{"formula": "WNi6Al", "sg": "P4/mmm", "xc": "r²SCAN", "B0 [GPa]": 231}
{"formula": "Sn₇Co₃Fe₆", "sg": "#166", "xc": "PBE", "magnetic moment per atom [μB per atom]": 0.00}
{"formula": "Nb3B8", "sg": "C2/m", "xc": "PBE", "shear elastic modulus [GPa]": 220, "Young's modulus E [GPa]": 511}
{"formula": "FeYB₄", "sg": "#55", "xc": "r²SCAN", "V/N [Å³ per atom]": 9.6}